formula & symmetry & system & theory & remark & result \\
\hline
Sc3AlN & Pm-3m & - & rVV10 & - & density of states within about 0.4 eV of the Fermi level 0.433 states/eV per atom \\
beta-SrSi2 & I41/amd & (110) surface, 6.2 Å film & PBEsol+D3 & - & density of states within about 0.2 eV of the Fermi level 0.366 states/eV per atom \\
thortveitite-type Mg2As2O7 & C2/m & (110) surface, 5.2 Å film & GGA-PBE & - & ionization energy 7.64 eV \\
Al2SeS & - & neutral Al-on-Se antisite in a sheet, 36-atom cell, from the pure elements & PBE+D3(BJ) & doubtful: it includes the strain energy of another functional's geometry & formation energy 4.03 eV \\
ordered Mg$_{0.5}$Cd$_{0.5}$CuO$_{2}$ & Pm & - & GGA-PBEsol & - & density of states within about 0.4 eV of the Fermi level 0.575 states/eV per atom; spin polarisation near the Fermi level -25.76 %; largest spin moment on one atom 0.362 μB \\
ordered In$_{0.5}$Ga$_{0.5}$Se & P4/mmm & - & GGA-PBEsol & - & density of states within about 0.2 eV of the Fermi level 0.390 states/eV per atom; mean Fermi velocity 8.394 10⁵ m/s \\
KLaAl$_{8}$ & C2/m & neutral $\mathrm{V_{Al}}$ defect (site 3 of 4), 30-atom supercell, elemental reference states & PET-OMAD-S (machine-learned potential) & - & formation energy 0.61 eV \\
ordered In$_{0.625}$Al$_{0.125}$Ga$_{0.25}$Te & C2 & - & GGA-PBEsol & - & formation energy -0.22 eV per atom \\